Computed values

When CsRbHOF (Cm) is calculated with PBEsol, the mass density is 3.744 g cm⁻³, the average nearest-neighbor distance is 2.050 Å, the a-axis lattice constant is 6.553 Å, the unit-cell edge length b is 5.893 Å, the lattice parameter c is 5.844 Å and the angle between the a and c axes of the conventional cell is 90.38 °.